With r2SCAN meta-GGA, we obtain for a (11-20) slab of Fe2Co2Ni (space group R3m) (6.2 Å thick layer) an average DOS within approximately ±0.2 eV of the Fermi level of 0.717 states/eV per atom, a spin polarization ratio near the Fermi energy of -60.99 % and a maximum site-projected spin moment of 3.215 Bohr magnetons.

With HSE06 hybrid DFT, we obtain for a (110) film of NbCu2 (~10 Å thick ({100} of the parent cubic lattice), outermost Cu replaced by Ru) an average DOS within approximately ±0.2 eV of the Fermi level of 0.605 states/eV per atom.

Calculations on a (10-10) film of Sc3Ru2Ir (~8 Å thick ({211} of the parent cubic lattice), outermost Ir replaced by Pt) with r2SCAN meta-GGA yield an average DOS within approximately ±0.2 eV of the Fermi level of 0.501 states/eV per atom.

With r2SCAN meta-GGA, we obtain for CaNi2SiAs (space group I4mm) an average DOS within approximately ±0.2 eV of the Fermi level of 0.603 states/eV per atom.

With HSE06 hybrid DFT, we obtain for a (0 1 0) slab of TaV5C6 (space group C2/m) (8.9 Å thick layer) an average DOS within approximately ±0.2 eV of the Fermi level of 0.292 states/eV per atom.

With rVV10, we obtain for a sheet of TiS2 (space group C2/m) (4L) an average DOS within approximately ±0.2 eV of the Fermi level of 0.126 states/eV per atom.

With GGA-PBEsol, we obtain for a (10-10) slab of Ag2Cr2TiSe6 (space group P-31m) (16.3 Å thick layer) an average DOS within approximately ±0.2 eV of the Fermi level of 0.167 states/eV per atom, a spin polarization ratio near the Fermi energy of 59.03 % and a maximum site-projected spin moment of 2.869 Bohr magnetons.

Calculations on a (1 1 0) slab of TiRhCoSn (space group F-43m) (6.5 Å thick layer) with GGA-PBEsol (remark: not the ground state) yield an average DOS within approximately ±0.2 eV of the Fermi level of 0.622 states/eV per atom and a spin polarization ratio near the Fermi energy of -2.45 %.